Calculated properties

| compound | space group | system | method | remark | result |
|---|---|---|---|---|---|
| gas-phase reaction InEt3 + NH3 → InEt2(NH2) + C2H6 | - | - | r²SCAN-D4//PBE0-D3(BJ) | not checked against measurements; the barrier from the reactants' complex may be much higher | one-step enthalpic barrier at 298 K, measured from the isolated reactants 43.1 kJ mol⁻¹ |
| gaseous dmae⁻ | - | singlet, anion of: 2-dimethylaminoethoxyl radical | ωB97X-D3(BJ) | - | r_min(C–H bond) 1.104 Å; longest C–H bond distance 1.140 Å; r_min(C–N bond) 1.444 Å; longest C–N bond distance 1.466 Å; internuclear distance of the C–C bond 1.554 Å; C-O bond distance 1.346 Å |
| zinc-blende SiGe | F-43m | vacancy of Ge next to a vacancy of Si, an ordered alloy, in its lowest form at each charge | r2SCAN meta-GGA | the spin is unsure; not checked against measurements | lowest principal value of the defect elastic dipole, q = -2, Fermi energy at the valence-band maximum (expansion positive) -16.3 eV; middle eigenvalue of the elastic dipole tensor, charge state -2, E_F at the valence band maximum (positive for lattice expansion) -16.3 eV; P_max(q = -2, E_F = E_VBM), largest eigenvalue of the elastic dipole tensor (positive = expansion) -10.0 eV |
| additional Ga atom dissolved in a-SiC:H (42% H) | - | charge: 0, configurational average over supercells | r²SCAN+rVV10 on r²SCAN geometries | not checked against measurements; the glass is a bond-switching model; charge or spin leaves the guest in some cells | barrier to diffuse 10 Å from its lowest-energy site 2.08 eV |
| CH₃OH adsorbed on the (110) face of molybdenum already covered with 2.3 cyclopentadienyl ligands per square nanometer | - | lateral cell area: 1.75 nm² | RPBE//rev-vdW-DF2 | the same calculation in rev-vdW-DF2 missed its lab check on clean surfaces; the clean surface's cell may differ in width | adsorption energy penalty vs. the clean surface (positive = weaker binding) 0.40 eV |
| anatase-phase TiO₂ with 1 Ti replaced by Sb and 1 O replaced by N in a cell of 8 formula units | - | lowest in energy of the configurations sampled, Cm structure relaxed to zero stress, undistorted anatase axes a ≤ b | DFT (PBEsol) | the same calculation in PBEsol on the r2SCAN+rVV10 structure missed its lab check | high-frequency dielectric constant along a 6.38; high-frequency relative permittivity ε_∞ in the b direction 6.76; optical dielectric constant along the c axis 6.32 |
| Si | - | substitutional carbon paired with an interstitial nitrogen atom, charge -1, Cs symmetry, local vibrational mode: the 5th highest of 5 | r2SCAN meta-GGA | - | vibrational frequency in the harmonic approximation 580 1/cm; harmonic vibrational wavenumber after ¹²C → ¹³C isotopic substitution of the defect's C 563 1/cm |
| Mo₂N | I4₁/amd | cobalt interstitial migration | r2SCAN meta-GGA | - | Bader charge on Co in the most stable configuration -0.69 e; magnetic moment of Co in the lowest-energy state 0.0 Bohr magnetons; relaxation volume Ω_rel of the lowest-energy state 12.2 Å³; shortest Co–Mo interatomic distance in the most stable configuration 2.20 Å |